Simulation summary

At the r2SCAN level, a P-on-S substitution (PS) (site 1 of 5) in Mg2Pb2SnS5 in R3m, No. 160 (1 out of 15) shows a lattice constant a of 3.948 Å, a c-axis lattice parameter of 50.02 Å, an average bond length at the dopant site (6 nearest neighbors) of 2.755 Å and a per-atom volume change ΔV/V0 of -0.514 %.
According to PBEsol, Ga substituting for Cd (next to 4 Te) in Cd4STe3 in Pmm2 (1 in 16) (remark: doubtful) has a substitution energy E_sub of 0.75 eV.
At the DD-r²SCANH level, a S-on-F substitution (SF) in LaInF6 in Fm-3m, No. 225 (1 out of 24) shows a calculated HOMO-LUMO gap of 6.066 eV, a net spin magnetic moment per cell of 1 Bohr magnetons and a maximum local spin moment of 0.713 Bohr magnetons.
According to HSE06, Hf4Mn2Fe3Co3 in P-1, No. 2 has a magnetization M of 1.21 μB/atom.
According to HSE06, a neutral C vacancy (VC) (site 2 of 2) in K3ReC4N4O2 in P-1, No. 2 (28-atom cell, μi = μi(pure element)) has a defect formation energy of 1.71 eV.
According to r²SCAN+D3(BJ), a 2D sheet of Pt3TiTeSe7 in Cm, No. 8 (thickness of 2 layers) (remark: doubtful) has an ionisation energy of 5.55 eV.
At the r2SCAN level, the Nb8Mn (100) surface in I4/mmm, No. 139 (film thickness 4.8 Å) shows a vacuum work function of 3.67 eV.
At the AM05 level, an In-on-Pb substitution (InPb) in PbTi3O7 in P2_1/m, No. 11 (1 out of 4) (remark: doubtful: it includes the strain energy of another functional's geometry) shows a substitution energy E_sub of 0.86 eV.
At the HISS level, Ca2BiF in P2_1/c, No. 14 shows a calculated lowest direct bandgap of 1.752 eV and a hole effective mass mh* harmonically averaged over directions of 0.313 m₀.
According to r²SCAN+D3(BJ), a Cd-on-Ni substitution (CdNi) in O1-nickel dioxide in P-3m1, No. 164 (x_Cd = 5.56%) has a lattice constant a of 2.802 Å, a c-axis lattice parameter of 4.382 Å, an average bond length at the dopant site (6 nearest neighbors) of 2.093 Å and a per-atom volume change ΔV/V0 of 1.800 %.
According to SevenNet-0 (machine-learned potential), the HfGe2BiO8 (100) surface in I-4m2, No. 119 (film thickness 10.2 Å) has an E_surf of 0.52 J/m2.
At the PET-MAD-S 1.6 (machine-learned potential) level, Al2B2PSb3 in P1, No. 1 shows a mean atomic volume of 21.3 A^3/atom.
At the HISS level, neutral Ti on the Ta site (TiTa) in Ti2TaSn in P4_2/mmc, No. 131 (32 atoms per supercell) shows a D(E) averaged from about 0.4 eV below to about 0.4 eV above EF of 0.987 states/eV per atom.
According to MACE-MPA-0 (machine-learned potential), Pb6S5Te in C2/m, No. 12 has a mean atomic volume of 28.6 A^3/atom.
According to HSE06, a neutral Ir vacancy (VIr) in IrGe2 in Fm-3m, No. 225 (24 atoms per supercell) has a D(E) averaged from about 0.4 eV below to about 0.4 eV above EF of 0.373 states/eV per atom.
According to HSE06, the Sr5N2S2 (010) surface in C2/m, No. 12 (film thickness 4.9 Å) has an EA of 1.94 eV.
At the r2SCAN level, the Zr4Sn2CN (11-20) surface in P-3m1, No. 164 (film thickness 6.6 Å) shows a vacuum work function of 3.48 eV.
According to HSE06, Hf2CSb in R-3m (remark: doubtful: it includes the strain energy of another functional's geometry) has a ΔEf of -0.77 eV atom⁻¹.
According to r2SCAN, NaLiMnBr2Cl2 in Pm, No. 6 has a magnetization M of 0.71 μB/atom.
According to r2SCAN, CdHgS2 in Cmmm (remark: doubtful) has a mean atomic volume of 27.1 A^3/atom.
According to HSE06, Ni4Au2Cu2Ag in Cm, No. 8 has a calculated band-gap energy of 0.00 eV.
At the MACE-MPA-0 (machine-learned potential) level, Sc5SiSe2S3 in C2/m, No. 12 shows a Hill shear modulus of 49.15 GPa, a Young's modulus (Voigt–Reuss–Hill average) of 118.1 GPa, a maximum zone-centre vibrational frequency of the computational cell of 364.3 cm^-1, an excess enthalpy over a mechanical mixture of C2/m Sc5SiSe5 and C2/m Sc5SiS5 of 12.09 meV atom⁻¹, a Poisson's ratio νH in the Hill approximation of 0.202 and a vL (polycrystal) of 5.958 km/s.
According to PBEsol, a neutral O vacancy in Ca2TiO4 in Fddd (28-atom cell, from the pure elements) has a defect formation energy of 5.96 eV.
According to HSE06, the (100) surface of Ca2SnO4 in Pbam (11.5 Å film) has an average nearest-neighbour interatomic distance of 2.124 Å, an extent of the slab's atomic coordinates along the surface normal of 10.84 Å and a separation of the closest pair of atoms of 1.961 Å.
At the PBEsol level, a neutral Y vacancy in a sheet of YFBr2 (36-atom cell) shows an ionisation energy of 6.65 eV.
At the r²SCAN+rVV10 level, the CaPt2Ga2 (100) surface in I4/mmm, No. 139 (film thickness 4.1 Å) shows an E_surf of 1.31 J/m2.
At the LDA level, the Sc4GaC2Bi (11-20) surface in P-6m2, No. 187 (film thickness 8.4 Å) shows a D(E) averaged from about 0.2 eV below to about 0.2 eV above EF of 0.395 states/eV per atom.
At the HISS level, SrCuNiF6 in C2 shows a magnetization M of 0.33 μB/atom.
At the r²SCAN+D3(BJ) level, As substituting for Se (site 1 of 7) in In5Ga3TeSe7 in Pm (7.14% As) shows a lattice constant a of 6.937 Å, a b-axis length of 3.979 Å, a c-axis lattice parameter of 16.47 Å, an average bond length at the dopant site (3 nearest neighbors) of 2.570 Å and a per-atom volume change ΔV/V0 of -0.424 %.
According to r2SCAN, a (010)-oriented slab of TaPd6Cu5 (~12 Å thick ({110} of the parent tetragonal lattice), outermost Cu replaced by Au) has a D(E) averaged from about 0.2 eV below to about 0.2 eV above EF of 0.324 states/eV per atom.
According to rMS-RPBEl, the InGa2Sb3 (110) surface in Cmc2_1, No. 36 (film thickness 13.0 Å) has a calculated band-gap energy of 0.79 eV.
According to PBEsol+D3, the (010) surface of LaBiO2Se in P21/m (8.1 Å film) (remark: doubtful: it includes the strain energy of another functional's geometry) has an E_surf of 0.90 J/m2.